Formula; Symmetry; Case; Method; Result
BaPtBiO6; P312; under uniaxial strain of +1% in the [11-20] direction; HSE06 hybrid DFT; computed band gap 0.00 eV
Hf2TiSe3S3; P1; pressurized to 6 GPa; SCAN; computed band gap 0.00 eV
In3YSb2Te6; Cm; -; r2SCAN meta-GGA; lowest optical-branch frequency at the BZ center (negative for an imaginary mode) 41.40 1/cm
InAl4P2Sb3; Cm; -; GGA-PBEsol; "directional harmonic mean hole mass ⟨1/mh*⟩⁻¹ 0.330 m_e; G_VRH 31.58 GPa; Young's modulus E in the Hill approximation 80.82 GPa; highest phonon frequency at q = 0 for the cell used in the calculation 404.5 1/cm; ν (Hill average) 0.280; estimated Vickers hardness (empirical correlation) 4.768 GPa"